DFT results

Ga$_3$AlN$_4$ (space group Cm, #8)
functional: r2SCAN
mass per unit volume: 5.45 g/cm3
energy above the convex hull of competing phases: 4 meV per atom
E$_{coh}$ per atom: 4.80 eV atom⁻¹

Bi$_{17}$W$_3$O$_{33}$ (space group P1, #1)
functional: r2SCAN+U
mass per unit volume: 9.01 g/cm3
energy above the convex hull of competing phases: 53 meV per atom

Co$_3$PdO$_6$ (space group P2/m, #10)
functional: r2SCAN
mass per unit volume: 6.47 g/cm3
energy above the convex hull of competing phases: 117 meV per atom
E$_{coh}$ per atom: 4.54 eV atom⁻¹

hexagonal Zn₃Pd₂Ce (space group P6/mmm, No. 191)
functional: r2SCAN
mass per unit volume: 8.58 g/cm3
energy above the convex hull of competing phases: -11 meV per atom
E$_{coh}$ per atom: 3.38 eV atom⁻¹
electronic DOS g(E$_F$): 0.73 per eV per atom